Crystal	Space group	Case	Functional	Remark	Result
diamond cubic Si	Fd-3m	C on Si's site next to N on Si's site, charge 0, C3v symmetry, local vibrational mode: the 2nd highest of 2, 2-fold degenerate	RPBE at r2SCAN's lattice	-	harmonic frequency calculated in the 64-atom host supercell with one k-point 657 cm-1
alpha-quartz SiO2	P3221, #154	C_{O}–C_{O} pair, charge -1, C1 symmetry, local vibrational mode: the 2nd highest of 2, shared by the defect's C and C, in a phonon gap	PBEsol at r2SCAN's lattice	its lab check passed, but had no case like this	harmonic wavenumber ν̃ 932 cm-1